Computed values

(10-10) apatite-type ClO12P3Sr5 surface, half a plane of Sr termination above 2 O, from the bulk band edges; HSE06; VBM depth below vacuum: 6.0 eV
(100) monoclinic CeCoGa surface (space group C2/m), Ga termination above Ce; r2SCAN; surface energy per unit area: 1.0 J/m²
(01-111) rhombohedral As2Ge3Se6 surface (space group R-3m), Se termination above Ge3As2Se4; r2SCAN+rVV10; surface energy per unit area: 0.3 J/m²
skutterudite IrP3, N atom occupying a P lattice site (NP); r2SCAN with HSE06 band edges; E_ZPL (hole capture, initial charge -2): 0.50 eV; lattice relaxation energy for hole capture by the -2 charge state: 0.29 eV; average phonon energy ⟨ħω⟩ for hole trapping at a defect of charge -2: 30 meV; lower-bound Huang-Rhys factor for capture of a hole by the defect with charge -2: 9.5; classical NMP hole-capture barrier (initial charge state -2): 0.04 eV